Computed values

Task: estimate the revPBE result for Mn$_{7}$FeNi$_{8}$ (Fmmm, no. 69) (remark: doubtful: it includes the strain energy of another functional's geometry).
Answer: formation energy -0.07 eV per atom

Task: estimate the rSCAN result for ordered Hg$_{0.5}$Zn$_{0.5}$O (Cmmm, no. 65) (remark: doubtful: it includes the strain energy of another functional's geometry).
Answer: formation energy -0.93 eV per atom

Task: estimate the MACE-MPA-0 (machine-learned potential) result for GeBiSbTe₄ (I4̄m2).
Answer: formation energy -0.08 eV per atom

Q: What does PBE+D3(BJ) give for Ga$_{2}$S$_{2}$Te (I4/mmm, no. 139)?
A: The formation energy is -0.19 eV per atom.

Task: estimate the PBE+D3(BJ) result for SbNbCl8 (Cmmm).
Answer: formation energy -1.03 eV per atom

Q: What does PET-OMat-S (machine-learned potential) give for HfSn2N4 (Pm)?
A: The formation energy is -0.35 eV per atom.

Task: estimate the vdW-DF-C09 result for Cs$_{2}$TlMnH$_{6}$ (Fm$\bar{3}$m, no. 225).
Answer: formation energy -0.17 eV per atom

Task: estimate the MACE-MPA-0 (machine-learned potential) result for Ba$_{2}$CeZrO$_{6}$ (P4/mmm, no. 123).
Answer: formation energy -3.32 eV per atom

Q: What does PET-MAD-S 1.6 (machine-learned potential) give for GeSn4C (Imm2)?
A: The formation energy is 0.51 eV per atom.

Q: What does PBE+D3(BJ) give for SnCdO2 (Cm) (Cm order with 33% unlike pairs)?
A: The formation energy is -1.04 eV per atom.

Q: What does LAK give for Ca$_{5}$OTe$_{4}$ (I4/mmm, no. 139) (remark: doubtful: it includes the strain energy of another functional's geometry)?
A: The formation energy is -1.80 eV per atom.

Task: estimate the PET-OMAD-S+D3(BJ) (machine-learned potential) result for Bi₂SSeTe (R3m).
Answer: formation energy -0.33 eV per atom